Crystal; Symmetry; System; Functional; out-of-plane strain normal to (0001) [%]
ordered Sn0.25Si0.25Ge0.5; P3m1; (0001) biaxial strain, ε = -1%; GGA-PBE; 0.365
Al2YLaO6; R32; (0001) biaxial strain, ε = -1.5%; GGA-PBE; 0.740
ordered Ta0.5Nb0.5N; P-3m1; (0001) biaxial strain, ε = +2.4%; GGA-PBE; -1.270
W3VS7Se; P3m1; -1% biaxial strain in the (0001) plane; PBE+D3(BJ); 0.343